According to r2SCAN meta-GGA, B_Rh[0] (site 3 of 4) in Rh4Cu2B3 [Amm2] (36-atom supercell) has a mean outward relaxation of the nearest neighbours around the defect of -0.128 Å and a largest host-atom relaxation distance of 0.603 Å.
According to r2SCAN meta-GGA, a neutral Y-on-Sc antisite in Y2ScGaN4 [C2/m] (32-atom cell) has a mean outward relaxation of the nearest neighbours around the defect of 0.068 Å and a largest host-atom relaxation distance of 0.198 Å.
According to r2SCAN meta-GGA, V_La[0] in LaYBC2 [I4mm] (25-atom supercell) has a mean outward relaxation of the nearest neighbours around the defect of 0.154 Å and a largest host-atom relaxation distance of 0.343 Å.
According to r2SCAN meta-GGA, a neutral Ti-on-Ga antisite (next to 1 Hf and 8 Ti) in HfTi3Ga2 [Pmc21] (24-atom cell) has a mean outward relaxation of the nearest neighbours around the defect of 0.010 Å and a largest host-atom relaxation distance of 0.138 Å.
At the r2SCAN meta-GGA level, V_O[0] (site 2 of 4) in SrNb7O9 [P4/mmm] (34-atom supercell) shows a mean outward relaxation of the nearest neighbours around the defect of -0.064 Å and a largest host-atom relaxation distance of 0.068 Å.
At the r2SCAN meta-GGA level, a neutral Hg-on-Cd antisite in CdHg2ZnTe4 [P-42m] (32-atom cell) shows a mean outward relaxation of the nearest neighbours around the defect of 0.007 Å and a largest host-atom relaxation distance of 0.007 Å.
According to r2SCAN meta-GGA, a neutral Rb vacancy in RbKCd2As2 [P-3m1] (24-atom cell) has a mean outward relaxation of the nearest neighbours around the defect of -0.003 Å and a largest host-atom relaxation distance of 0.111 Å.
At the r2SCAN+rVV10 level, V_Co[0] in CoSeBr [Pmmn] (24-atom supercell) shows a mean outward relaxation of the nearest neighbours around the defect of 0.048 Å and a largest host-atom relaxation distance of 0.089 Å.